DFT results

We ran ωB97X-D3(BJ) on gaseous O2CH⁻ (singlet, anion of: the neutral radical of the formato ligand) and found that its Hirshfeld charge q(O) per atom is -0.48 e and its total Hirshfeld charge of the CH moiety is -0.04 e.

We ran ωB97X-D3(BJ) on gaseous (SiH2O)3 (name: cyclotrisiloxane) and found that its Hirshfeld charge q(O) per atom is -0.35 e and its charge on each SiH2 unit by Hirshfeld partitioning is 0.35 e.